Simulation summary

r2SCAN+rVV10 run on Ru-for-Al substitution at the Al3Sc(111)‖bilayer-graphene coincidence interface, one solute atom per 0.87 nm², matched at 3:16 surface cells, rotated by 30°, graphene strained by 1.8% and 1.8% (remark: not checked against measurements; an idealized interface, with no sites tried inside the graphene; a lower, rearranged form isn't counted) finished: fracture-surface segregation energy of a substitutional solute relative to bulk Al3Sc, solute on the Al3Sc side (negative if bound) = 0.44 eV